Simulation summary

| formula | space group | case | theory | remark | result |
|---|---|---|---|---|---|
| MoMnCo2 | P4/mmm | neutral H interstitial, 32-atom cell | r2SCAN+rVV10 | doubtful | density of states within about 0.4 eV of the Fermi level 0.675 states/eV per atom; spin polarisation near the Fermi level 5.12 %; net spin moment of the cell 1.096 μB; largest spin moment on one atom 3.232 μB |
| Bi5Sb7 | Cm | (010) surface, 6.6 Å film | HSE06 | - | electron affinity 4.3 eV |
| orthorhombic magnesium cadmium zinc telluride (MgCd₂ZnTe₄) | Pmm2 | neutral Mg vacancy (V_Mg), 32 atoms/cell | r2SCAN | - | mean outward shift of the defect site's first shell of neighbours -0.199 Å; largest shift of a host atom 0.239 Å |
| hexagonal Ni₂Cu₃Al₃ intermetallic | P-62m | In on the Al site (In_Al), 1 in every 9 substituted | r2SCAN+SOC | - | density of states within about 0.4 eV of the Fermi level 0.290 states/eV per atom |
| trigonal Ge₂K₂O₇Pb₂ | P-3 | (10-10) surface plane, thickness t = 10.0 Å | HISS | - | calculated band gap 4.0 eV |
| Ga4B4P5TeSb2 | P1 | close pair | HSE06 | doubtful: it includes the strain energy of another functional's geometry | interaction energy of the pair (negative for attraction) 0.167 eV |
| rhombohedral NbRb₃SeTe₃ | R3m | - | DD-r2SCANH | - | calculated widest gap near the Fermi level 2.520 eV; calculated gap between filled and empty levels 2.520 eV |
| tetragonal SiTe₄Tl₂Zn | I-42m | - | PBEsol | - | calculated smallest direct gap 0.271 eV |